{"compound": "Sn3Co22Pa5", "space_group": "P3m1, No. 156", "method": "DFT (r2SCAN)", "maximum local moment m_max [μ_B]": 1.87, "saturation magnetisation μ_0M_s [T]": 0.73, "magnitude of the spin polarisation P at the Fermi energy [%]": 65}
{"compound": "HfCr2InK2Se8", "space_group": "C2/m, No. 12", "method": "DFT (r2SCAN)", "maximum local moment m_max [μ_B]": 2.91, "saturation magnetisation μ_0M_s [T]": 0.00, "magnitude of the spin polarisation P at the Fermi energy [%]": 0.00, "FM stabilisation energy against the most favourable competing order [meV per magnetic atom]": -5}
{"compound": "NiSbO4", "space_group": "Cmmm, No. 65", "method": "DFT (r2SCAN)", "maximum local moment m_max [μ_B]": 1.00, "saturation magnetisation μ_0M_s [T]": 0.19, "magnitude of the spin polarisation P at the Fermi energy [%]": 100, "FM stabilisation energy against the most favourable competing order [meV per magnetic atom]": 13}
{"compound": "TcTa4Y11O28", "space_group": "P1, No. 1", "method": "DFT (r2SCAN)", "remark": "the magnetic order is undecided", "maximum local moment m_max [μ_B]": 2.27, "saturation magnetisation μ_0M_s [T]": 0.08, "FM stabilisation energy against the most favourable competing order [meV per magnetic atom]": -1}
{"compound": "ZnRh2Fe", "space_group": "P4/mmm, No. 123", "method": "DFT (r2SCAN)", "maximum local moment m_max [μ_B]": 3.43, "saturation magnetisation μ_0M_s [T]": 1.01, "magnitude of the spin polarisation P at the Fermi energy [%]": 12, "FM stabilisation energy against the most favourable competing order [meV per magnetic atom]": 94}
{"compound": "Hg2CuNi11Ta6", "space_group": "P4mm, No. 99", "method": "DFT (r2SCAN)", "remark": "the magnetic order is undecided", "maximum local moment m_max [μ_B]": 0.14, "saturation magnetisation μ_0M_s [T]": 0.02, "magnitude of the spin polarisation P at the Fermi energy [%]": 3}
{"compound": "Y2ScPtC", "space_group": "Cmcm", "method": "DFT (r2SCAN)", "remark": "the magnetic order is undecided", "maximum local moment m_max [μ_B]": 0.08, "saturation magnetisation μ_0M_s [T]": 0.05, "magnitude of the spin polarisation P at the Fermi energy [%]": 7}
{"compound": "NiBaAs2O7", "space_group": "P2_1/c, No. 14", "method": "r²SCAN+U", "maximum local moment m_max [μ_B]": 1.70, "saturation magnetisation μ_0M_s [T]": 0.00, "FM stabilisation energy against the most favourable competing order [meV per magnetic atom]": -1}
{"compound": "SmNiO3", "space_group": "Pnma", "method": "r²SCAN+U", "remark": "4f moments left out", "maximum local moment m_max [μ_B]": 1.44, "saturation magnetisation μ_0M_s [T]": 0.21, "FM stabilisation energy against the most favourable competing order [meV per magnetic atom]": 34}
{"compound": "MnB3", "space_group": "R-3m", "method": "DFT (r2SCAN)", "maximum local moment m_max [μ_B]": 2.75, "saturation magnetisation μ_0M_s [T]": 0.00, "magnitude of the spin polarisation P at the Fermi energy [%]": 0.00, "FM stabilisation energy against the most favourable competing order [meV per magnetic atom]": -39}
{"compound": "Pt3Ba3Li3Cs", "space_group": "P4/nmm, No. 129", "method": "r²SCAN+rVV10", "remark": "the magnetic order is undecided", "maximum local moment m_max [μ_B]": 0.07, "saturation magnetisation μ_0M_s [T]": 0.01, "magnitude of the spin polarisation P at the Fermi energy [%]": 9}
{"compound": "Mn5Si3O12", "space_group": "I4_1/acd, No. 142", "method": "r²SCAN+U", "maximum local moment m_max [μ_B]": 4.41, "saturation magnetisation μ_0M_s [T]": 1.29, "FM stabilisation energy against the most favourable competing order [meV per magnetic atom]": 1}